* amorphous InGaZnO4, In atom (neighbours O at 2.09, 2.12, 2.20 and 2.27 Å; H at 1.82 Å; nearest metal Zn at 3.02 Å; 1.82 Å from the defect) at interstitial H (charge -1; as H on metal; nearest metals In at 1.8 Å, In at 2.0 Å, Ga at 2.7 Å, Zn at 2.7 Å and Zn at 3.0 Å): LAK ΔSCF on r²SCAN geometries (remark: not checked against measurements; a learned potential made the glass; usually not the lowest form at this charge; includes a lasting rearrangement of the glass; without the cell's charged background, about 0.2 eV higher per unit of positive charge) In 3d XPS binding energy shift vs. the mean over In atoms in the defect-free film 0.24 eV